monoclinic ferric oxyhydroxide (Cm) by r2SCAN+U → mass density 3.01 g cm⁻³, energy relative to competing phases 133 meV atom⁻¹; vs measured: FeO(OH) (goethite, Pnma): density 4.3 g/cm³ (specific gravity)
TaOI2 (C2/m) by HSE06+D3 → net spin moment 0.00 μ_B/atom